Computed values

PBE0-D3(BJ) gives gaseous MoO2Br a dipole moment of 2.10 D, a HOMO energy of -7.53 eV, a calculated HOMO-LUMO gap of 3.66 eV, a zero-point energy of 17.7 kJ/mol and a standard entropy at 298 K of 332 J/(mol K). PBE0-D3(BJ) gives gaseous [InCl3]2 a dipole moment of 0.00 D, a HOMO energy of -9.51 eV, a calculated HOMO-LUMO gap of 6.50 eV, a zero-point energy of 19.7 kJ/mol, a standard entropy at 298 K of 506 J/(mol K) and a harmonic wavenumber of the strongest infrared band of 255 cm-1. PBE0-D3(BJ) gives gaseous SiMeCl3 a dipole moment of 1.97 D, a HOMO energy of -9.18 eV, a calculated HOMO-LUMO gap of 8.76 eV, a zero-point energy of 111.7 kJ/mol, a standard entropy at 298 K of 350 J/(mol K) and a harmonic wavenumber of the strongest infrared band of 580 cm-1. ωB97X-D3(BJ) predicts that gaseous ReCl4 has a dipole moment of 0.00 D. scalar-relativistic r2SCAN predicts that a pair of neutral Cu and Kr atoms in vacuum (positive sign corresponds to δ+ on Kr, lowest electronic state obtained) has a dipole moment (0.25 Å apart) of 6.42 D, a dipole moment (0.3 Å apart) of 2.94 D, a dipole moment (0.35 Å apart) of 3.01 D, a dipole moment (0.4 Å apart) of 2.89 D, a dipole moment (0.45 Å apart) of 3.94 D and a dipole moment (0.5 Å apart) of 1.90 D. PBE0-D3(BJ) gives gaseous Al(N(CH3)2)2(CH3O) a dipole moment of 0.92 D, a HOMO energy of -5.96 eV, a calculated HOMO-LUMO gap of 5.62 eV, a zero-point energy of 543.5 kJ/mol and a standard entropy at 298 K of 482 J/(mol K). ωB97M-V without VV10//ωB97X-D3(BJ) gives gaseous Zr(NEt2) (name: (diethylamido)zirconium) (remark: a ground state's spin is unsure) a dipole moment of 1.95 D. PBE0-D3(BJ) gives gaseous BCl2(SH) a dipole moment of 1.18 D, a HOMO energy of -8.37 eV, a calculated HOMO-LUMO gap of 6.94 eV, a zero-point energy of 43.5 kJ/mol, a standard entropy at 298 K of 311 J/(mol K) and a harmonic wavenumber of the strongest infrared band of 977 cm-1. rev-vdW-DF2 gives gaseous Cu(C7H12NS2)2 (C7H12NS2 has SMILES S=C([S-])N1CCCCCC1) (from the crystal with space group P21/c, 2 formula units per primitive cell) a dipole moment of 0.00 D and a mean Cu-S bond length of 2.315 Å. rev-vdW-DF2 gives gaseous Ga2(mmp)2(Me)4 (from the crystal with space group P21/c, 2 formula units per primitive cell, hypothetical packing copied from the In analogue) a dipole moment of 0.00 D, a lowest harmonic wavenumber of 30 cm-1, a mean Ga-O bond length of 2.001 Å and a mean Ga-C bond length of 1.974 Å. PBE0-D3(BJ) gives gaseous Nb(CF3)Cl4 a dipole moment of 1.68 D, a HOMO energy of -8.92 eV, a calculated HOMO-LUMO gap of 4.75 eV, a zero-point energy of 50.4 kJ/mol, a standard entropy at 298 K of 460 J/(mol K) and a harmonic wavenumber of the strongest infrared band of 1167 cm-1. scalar-relativistic r2SCAN predicts that an isolated pair of neutral Fe and Te atoms (lowest electronic state found, positive if the Te end is positive) has a dipole moment (0.3 Å apart) of 2.05 D, a dipole moment (0.35 Å apart) of 0.89 D, a dipole moment (0.4 Å apart) of 1.83 D, a dipole moment (0.45 Å apart) of -0.40 D, a dipole moment (0.5 Å apart) of 0.09 D and a dipole moment (0.6 Å apart) of -0.13 D. PBE0-D3(BJ) gives gaseous TeCl(NCO) a dipole moment of 2.35 D, a HOMO energy of -6.67 eV, a calculated HOMO-LUMO gap of 3.96 eV, a zero-point energy of 36.9 kJ/mol, a standard entropy at 298 K of 354 J/(mol K) and a harmonic wavenumber of the strongest infrared band of 2324 cm-1. ωB97M-V without VV10//ωB97X-D3(BJ) gives gaseous MoCl4(PMe3) (name: tetrachloro(trimethylphosphine)molybdenum) a dipole moment of 7.45 D. ωB97M-V without VV10//ωB97X-D3(BJ) gives gaseous SnHBr3 (name: tribromohydridotin) a dipole moment of 1.56 D. PBE0-D3(BJ) predicts that gaseous MoH2(EtCp)2 has a dipole moment of 0.92 D, a HOMO energy of -4.83 eV, a calculated HOMO-LUMO gap of 4.58 eV, a zero-point energy of 783.3 kJ/mol and a standard entropy at 298 K of 504 J/(mol K).